DFT results

According to MACE-MPA-0 (machine-learned potential), tetragonal AgAl5 (P4/mmm) has a formation enthalpy of -0.01 eV atom⁻¹.
At the MACE-MPA-0+D3(BJ) (machine-learned potential) level, hexagonal MoN2 (P-6m2) shows a V/N of 9.3 A^3/atom.
At the DFT-PBEsol level, tetragonal MgHgSn2As4 (I-4) shows a V/N of 27.8 A^3/atom.
At the hybrid DFT (HSE06) level, MgIrCuAl (F-43m) (remark: without LO-TO splitting) shows an ω_max(Γ) of 336 cm-1.
At the PBEsol+SOC level, rhombohedral CsOsF6 (R-3m) (+3.6% shear, axes [1-100] and [11-20]) shows a magnetic moment of 0.35 Bohr magnetons per atom.
According to MACE-MPA-0+D3(BJ) (machine-learned potential), monoclinic LaYMo2N6 (Pm) ([001] axis strained uniaxially by +1.2%) has a strain energy per atom of 0.583 meV atom⁻¹ and a σ_uniaxial (tensile > 0) of 0.978 GPa.
According to hybrid DFT (HSE06), AlBP2 (Cm) has a calculated Eg of 1.33 eV.
At the DFT-PBEsol level, Cd4SSe3 (Pmn21) (at 1.5 GPa) (remark: without LO-TO splitting) shows an ω_max(Γ) of 279 cm-1.
At the SCAN level, trigonal SnPtS2Te2 (P3m1) (remark: doubtful: it includes the strain energy of another functional's geometry) shows a formation enthalpy of -0.46 eV atom⁻¹.
According to WC, Al2NP (P3m1) (at 5 GPa) has a calculated Eg of 0.00 eV.
At the DFT-PBEsol level, orthorhombic Ti2N2O (Cmc21) shows an εs of 11.7.
According to optB86b-vdW, tetragonal Ba2Sr2Mg4Si3Ge (I4mm) (remark: doubtful: it includes the strain energy of another functional's geometry) has a formation enthalpy of -0.49 eV atom⁻¹.
According to hybrid DFT (HSE06), monoclinic ScAlGe (P21/m) has a N(E) within ~0.4 eV of EF of 0.269 states/eV per atom.
According to r²SCAN+D3(BJ), hexagonal CaZnOS (P63mc) ([11-20] axis strained uniaxially by +0.75%) has an εs of 10.0.
According to r²SCAN+rVV10, rhombohedral KCaI3 (R-3) (remark: doubtful) has a reciprocal of the direction-averaged inverse hole effective mass of 1.062 m₀.
At the r²SCAN+D3(BJ) level, 1T-PtS2 (+3% biaxial strain parallel to (10-10), zero out-of-plane strain) shows a lowest optical phonon frequency at Γ (imaginary shown as negative) of 291.3 cm-1.